{"formula": "reaction MoO(OH)₂(g) + e⁻ → Mo(OH)₂⁺(g) + O⁻(g) + e⁻", "xc": "r2SCAN-D4//ωB97X-D3(BJ)", "remark": "not checked against measurements; a ground state's spin is unsure", "thermochemical threshold energy at 0 K [eV]": 12.36}
{"formula": "gas-phase ion-pair formation e⁻ + TiCl4(NMe3) → TiCl4⁻ + NMe3⁺ + e⁻", "xc": "B2GP-PLYP-D3(BJ)//ωB97X-D3(BJ)", "remark": "not checked against measurements", "thermochemical threshold energy at 0 K [eV]": 5.86}
{"formula": "gas-phase ion-pair formation e⁻ + ZnEt(NHMe) → ZnEt⁻ + NHMe⁺ (rearranged) + e⁻", "xc": "PBE0-D3(BJ)//ωB97X-D3(BJ)", "remark": "not checked against measurements", "thermochemical threshold energy at 0 K [eV]": 8.41}
{"formula": "gas-phase DEA reaction SiH₂(PH₃) + e⁻ → SiH(PH₃)⁻ + H", "xc": "r2SCAN-D4//ωB97X-D3(BJ)", "remark": "not checked against measurements", "thermochemical threshold energy at 0 K [eV]": 2.37}
{"formula": "process CuFCl(g) + e⁻ → CuCl(g) + F⁺(g) + 2e⁻", "xc": "ωB97M-V//ωB97X-D3(BJ)", "remark": "not checked against measurements", "thermochemical threshold energy at 0 K [eV]": 20.74}
{"formula": "gas-phase dissociative ionization e⁻ + HfF4(NCMe) → HfF3(NCMe) + F⁺ + 2 e⁻", "case": "NCMe: acetonitrile", "xc": "r2SCAN-D4//ωB97X-D3(BJ)", "remark": "not checked against measurements", "thermochemical threshold energy at 0 K [eV]": 23.85}
{"formula": "dissociative electron capture by gaseous NbH₃ to give NbH₂ + H⁻", "xc": "B2GP-PLYP-D3(BJ)//ωB97X-D3(BJ)", "remark": "not checked against measurements; a structure keeps a stray imaginary mode", "thermochemical threshold energy at 0 K [eV]": 2.16}
{"formula": "gas-phase ion-pair formation e⁻ + SiMe2(NH2)2 → SiMe(NH2)2⁺ + CH3⁻ + e⁻", "xc": "ωB97M-V//ωB97X-D3(BJ)", "remark": "not checked against measurements", "thermochemical threshold energy at 0 K [eV]": 9.27}
{"formula": "gas-phase EI fragmentation pathway FeH(CO)₄ + e⁻ → [FeH(CO)₃]⁺ + CO + 2e⁻", "xc": "ωB97M-V//ωB97X-D3(BJ)", "remark": "not checked against measurements; far from the other functionals", "thermochemical threshold energy at 0 K [eV]": 8.64}
{"formula": "the gas-phase dissociative ionization e⁻ + SiCl(NMe2) → SiCl + NMe2⁺ + 2 e⁻", "xc": "CCSD(T)//ωB97X-D3(BJ)", "remark": "not checked against measurements; a ground state's spin is unsure; the ion is taken intact, though it has a lower isomer", "thermochemical threshold energy at 0 K [eV]": 13.03}
{"formula": "gas-phase electron–VO(NH₂)₃ collision process yielding the V(NH₂)₃⁺ fragment ion, a neutral O atom and 2 free electrons", "xc": "B2GP-PLYP-D3(BJ)//ωB97X-D3(BJ)", "remark": "not checked against measurements", "thermochemical threshold energy at 0 K [eV]": 13.74}
{"formula": "polar dissociation of an isolated SiCl(NH₂) molecule to SiCl⁺ and NH₂⁻ by electron impact", "xc": "B2GP-PLYP-D3(BJ)//ωB97X-D3(BJ)", "remark": "not checked against measurements", "thermochemical threshold energy at 0 K [eV]": 11.09}